crystal & space group & method & remark & direct-transition absorption onset at α = 1 × 10⁴ cm⁻¹ [eV] & theoretical optical absorption onset relative to E$_g$ [eV] & direct-transition absorption onset at α = 10 × 10⁴ cm⁻¹ [eV] & direct absorption coefficient at 589 nm [per μm] & photovoltaic efficiency limit of a 0.5 μm film from direct optical transitions [%] \\
\hline
Ca3Cu2O4F2 & I4/mmm & r2SCAN shifted to the HSE06 gap & - & 3.73 & 0.93 & 3.73 & 0.00 & 0.3 \\
BiNiO(AsO$_4$) & #2 & r2SCAN+U shifted to the HSE06 gap & - & 4.53 & 0.13 & 4.92 & 0.00 & 0.0 \\
Ba$_3$Fe$_2$Ga$_2$Al$_2$O$_{12}$ & #4 & r2SCAN+U shifted to the HSE06 gap & - & 4.76 & 0.02 & 5.28 & 0.00 & 0.0 \\
C$_{13}$H$_{11}$Cl$_2$N & #2 & r2SCAN+rVV10 shifted to the HSE06 gap & - & 3.87 & 0.05 & 3.93 & 0.00 & 0.1 \\
Gd(IO$_3$)$_3$ (gadolinium(III) iodate) & #14 & r2SCAN shifted to the HSE06 gap & - & 5.06 & 0.07 & 5.21 & 0.00 & 0.0 \\
RbAgTc2O8 & C2/m & r2SCAN shifted to the HSE06 gap & - & 3.34 & 0.09 & 3.61 & 0.00 & 2.0 \\
C$_{10}$H$_{12}$N$_2$O$_7$ & #1 & r2SCAN+rVV10 shifted to the HSE06 gap & - & 4.50 & 0.16 & 5.08 & 0.00 & 0.0 \\
C$_{15}$H$_{20}$O$_4$S & #2 & r2SCAN+rVV10 shifted to the HSE06 gap & - & 5.55 & 0.82 & 5.68 & 0.00 & 0.0 \\
AlPS$_4$ (aluminium thiophosphate) & #112 & r2SCAN+rVV10 shifted to the HSE06 gap & - & 4.15 & 0.42 & 4.26 & 0.00 & 0.0 \\
C$_4$H$_{12}$O$_{10}$Sr & #2 & r2SCAN+rVV10 shifted to the HSE06 gap & - & 6.36 & 0.22 & 6.40 & 0.00 & 0.0 \\
Na$_3$BiCl$_6$ & #5 & r2SCAN+rVV10 shifted to the HSE06 gap & - & 4.99 & 0.02 & 5.14 & 0.00 & 0.0 \\
CrGe$_2$F$_6$ & #15 & r2SCAN+U+rVV10 shifted to the HSE06 gap & - & 4.45 & 0.83 & 6.00 & 0.00 & 0.1 \\
PaO(AsO4) & C2/c & r2SCAN shifted to the HSE06 gap & - & 5.45 & 0.38 & 5.87 & 0.00 & 0.0 \\
SrPaO$_2$N & #140 & r2SCAN shifted to the HSE06 gap+SOC & - & 4.41 & 1.18 & 5.09 & 0.00 & 0.2 \\
K4BiIn3O8 & R-3m & r2SCAN shifted to the HSE06 gap & - & 3.58 & 0.95 & 3.70 & 0.00 & 0.7 \\
AgNb(PO$_4$)$_2$ & #12 & r2SCAN shifted to the HSE06 gap & - & 3.15 & 0.16 & 4.35 & 0.00 & 3.1 \\
monoclinic Cs2UI4F2 & #12 & r2SCAN+U shifted to the HSE06 gap & - & 4.53 & 1.15 & 4.72 & 0.00 & 0.1 \\
SiOCl$_2$ & #2 & r2SCAN+rVV10 shifted to the HSE06 gap & - & 7.62 & 0.48 & 8.34 & 0.00 & 0.0 \\
CaAl$_2$Se$_4$ & #125 & r2SCAN+rVV10 shifted to the HSE06 gap & - & 4.13 & 0.66 & 4.52 & 0.00 & 0.0 \\
Cs$_3$Rb$_5$H$_8$ & #166 & r2SCAN+rVV10 shifted to the HSE06 gap & - & 3.39 & 0.20 & 3.98 & 0.00 & 1.6 \\
CsNaMgTe$_2$ & #12 & r2SCAN+rVV10 shifted to the HSE06 gap & - & 3.02 & 0.17 & 3.82 & 0.00 & 4.7 \\
Tl$_2$CuCdF$_6$ & #139 & r2SCAN shifted to the HSE06 gap & - & 4.26 & 0.00 & 5.43 & 0.00 & 0.0 \\
RbNa$_2$GeF$_8$ & #10 & r2SCAN shifted to the HSE06 gap & - & 4.52 & 0.16 & 4.84 & 0.00 & 0.0 \\
KPrF4 & Pnma & r2SCAN shifted to the HSE06 gap & 4f levels left out & 9.49 & 0.07 & 9.96 & 0.00 & 0.0 \\